Calculated properties

low-density a-InGaZnO4 model with ρ = 5.24 g·cm⁻³, O atom (bonded to 1 In and 2 Ga; 2.54 Å from the defect) at an O vacancy (charge +2; the missing O was bonded to 2 Ga and 1 Zn; nearest metals Zn at 2.8 Å, Ga at 3.0 Å, Ga at 3.1 Å, Ga at 3.1 Å and Zn at 3.1 Å)
functional: r²SCAN
remark: not checked against measurements; a learned potential made the glass; includes a lasting rearrangement of the glass; without the cell's charged background, about 0.2 eV higher per unit of positive charge; with the core hole its sign may differ
O 1s BE shift (initial state only) vs. mean O BE of the defect-free film: 0.44 eV
O 1s binding energy shift in the initial-state approximation, relative to the same atom without the defect: 0.11 eV